Calculated properties

C<sub>12</sub>H<sub>12</sub>S<sub>4</sub> (space group P2<sub>1</sub>/c, No. 14)
functional: rVV10
remark: doubtful: the cell isn't fully relaxed; without LO-TO splitting
highest optical phonon frequency at Γ: 3025 cm-1

Zn<sub>3</sub>CoTi<sub>4</sub> (space group P4/mmm, No. 123)
functional: PBEsol
atomic volume: 14 A^3/atom

BiZnSrF (space group P4/nmm, No. 129), +1% equibiaxial strain in (001)
functional: r2SCAN+SOC
calculated energy band gap: 0.0 eV

TiBa<sub>2</sub>GeO<sub>6</sub> (space group P4/mmm, No. 123)
functional: evGW0@PBEsol
calculated energy band gap: 4.2 eV